Simulation summary

crystal & symmetry & case & functional & remark & ¹⁷⁷Hf HFC principal value A_ii (lowest in magnitude) [MHz] & principal component of A(¹⁷⁷Hf) with the second-largest magnitude [MHz] & largest-magnitude principal value of the ¹⁷⁷Hf hyperfine tensor [MHz] \\
\hline
monoclinic HfO2 & P21/c & N on O's site next to Sn on Hf's site, charge 0, spin 1/2, on the O site with 3 Hf at a mean 2.08 Å, about C1 symmetry, nucleus: Hf with 6 O at 2.03 to 2.23 Å and 1 N at 2.16 Å, 2.16 Å from the atom with the most spin & HSE06 hybrid DFT & this charge is never the stable one; the isotropic part lacks core polarization & -22.3 & -23.6 & -25.8 \\